## O8V3Zn (Iba2)
r²SCAN+U and HSE06 results
largest longitudinal component of the piezoelectric stress tensor in any direction: 0.18 C m⁻²
effective d33 along the optimum direction: 1.7 pC/N
largest shear component of the piezoelectric strain tensor: 3.8 pC/N
absolute value of the hydrostatic piezoelectric charge coefficient: 0.6 pC/N
piezoelectric voltage constant g33 maximized over crystal orientation: 16.6 mV m/N
maximum thickness-mode electromechanical coupling coefficient k_t²: 0.2 %